Computed values

When a S_O-H_i pair in m-hafnium oxide (O site, CN = 3 (Hf), d_avg = 2.08 Å, M = 1 μB (q = 0), 0 μB (q = -1)) is calculated with r2SCAN (remark: one charge is never the lowest (negative U); the host also self-traps holes; such energies were too low in their lab check), the vertical emission energy if radiative (hole capture at charge -1) is 0.73 eV and the vertical photoionization energy (hole release from charge 0) is 3.84 eV.

We ran HSE06 on r²SCAN geometries on an O atom (bonded to 2 In and 2 Zn at 1.94 to 2.40 Å) in amorphous In-Zn oxide (In:Zn = 2:1) (defect-free, quenched sample 5) (remark: such values missed their lab check; a learned potential made the glass) and found that its quadrupole coupling C_Q of ¹⁷O is -2.73 MHz.

When an O atom (in C3H9O5Si; bonded to 2 O) of the adsorbed product of the step O-SiMe(OMe)2* + O3 → O-Si(OMe)2(OOOMe)* (earlier: SiMe(OMe)3 binds at O-H and loses OMe as MeOH) on α-cristobalite SiO2(101) with 4.9 single silanols per nm² (coverage 0.61 per nm²) is calculated with r²SCAN ΔSCF on r²SCAN+rVV10 geometries (remark: its lab check passed, but had no case like this; the product may have lower forms; less sure, as electrons probably drifted into a level that the hole pulls down), the core-level O 1s binding energy (from the vacuum level of the adsorbate-free surface, calibrated to one measured line) is 540.73 eV, the core-level O 1s binding-energy shift (relative to the substrate's own line) is 2.76 eV and the final-state (screening) part of the O 1s shift (relative to the substrate's own line) is -0.49 eV.

We ran rev-vdW-DF2//r²SCAN+rVV10 on the reaction AsH3(g) + Cl* → AsH2* + HCl(g) (exchange with a surface group; the molecule's H atom bonds to the surface group's Cl atom, and the rest of the molecule stays on the surface) at a surface Ga atom on otherwise clean GaAs(110) (a neighbouring As bears H, 1.35 nm² cell) (remark: not checked against measurements) and found that its adsorption energy before reaction (negative if bound) is -0.68 eV, its reaction energy (from the separated reactants to the separated products) is 0.80 eV, its reaction energy (from the separated reactants to the adsorbed products, before desorption) is 0.47 eV and its desorption energy of the gaseous product is 0.32 eV.

We ran RPBE on r²SCAN geometries on germanium in place of an tungsten atom in amorphous W36Si14N50 (sample mean, one value per site) (remark: not checked against measurements; a learned potential made the glass; the glass settled further at some sites) and found that its substitution energy (against bulk Ge and bulk W) is 0.93 eV.

When gaseous CrO2Et2 (name: diethyldioxochromium) is calculated with r²SCAN-D4//ωB97X-D3(BJ) (remark: not checked against measurements; the double hybrid and the other functionals disagree), the vertical ionization energy is 9.68 eV.

When the Al(CH3)2F* fragmentation step giving Al(CH3)F* + CH3* on an Pt(111) slab is calculated with rev-vdW-DF2 (remark: further bonds break past the saddle), the Al-C distance in the transition state (breaking bond) is 2.93 Å, the magnitude of the transition state's imaginary frequency (rigid slab) is 88 cm-1, the net Bader charge on the adsorbate in the transition state is 1.24 e and the zero-point correction to the forward barrier is -0.01 eV.

When one Ar atom in a-Sc2O3 (saddle-point configuration at one amorphous cell's bottleneck, nearest atom 1.19 Å from the bottleneck center in the gas-free matrix, minimum penetrant–matrix distance Ar–Sc 2.52 Å) is calculated with r²SCAN+rVV10 (remark: a learned potential made the glass; bonds of the glass change; what the saddle joins is unconfirmed; a lower path may be missing; the top is approximate, as no saddle converged), the harmonic wavenumber of the guest with the glass held still (highest mode) is 310 cm-1 and the harmonic wavenumber of the guest with the glass held still (2nd highest mode) is 220 cm-1.